Calculated properties

bare Rh(111), surface Rh atom (bonded to H and 9 Rh; level with the adsorbate-free surface's top heavy atom) beside the adsorbed product of the step Pt(MeCp)Me3 → Pt(MeCp)Me2* + Me*, coverage 1.01 per nm² by r2SCAN ΔSCF on r2SCAN+rVV10 geometries (remark: its lab check passed, but had no case like this; the product may have lower forms) → core-level Rh 3d5/2 binding energy (from the Fermi level, calibrated to one measured line) 306.92 eV, core-level Rh 3d5/2 binding-energy shift (relative to the substrate's own line) -0.29 eV, initial-state part of the Rh 3d5/2 shift (relative to the substrate's own line) -0.40 eV, final-state (screening) part of the Rh 3d5/2 shift (relative to the substrate's own line) 0.11 eV